First-principles data

Q: What does PBEsol ΔSCF on r2SCAN+rVV10 geometries give for a W atom (in Cl3OW; bonded to O and 3 Cl, and to Si of the surface) of reacted WOCl4 (split into Cl3OW (on Ni and Si) and Cl (on Si)) on bare NiSi (010) substrate (Pnma axes, b < a, c) (coverage 0.89 × 10¹⁴ cm⁻²) (remark: not checked against measurements; the thin slab distorts; the surface is metastable, as it has a lower form; other products may be lower; less sure for a transition metal in a compound)?
A: The ΔBE(W 4f7/2) vs. W bonded to O and 4 Cl in WOCl4(g) (adsorbate-free surface work function added) is -5.53 eV.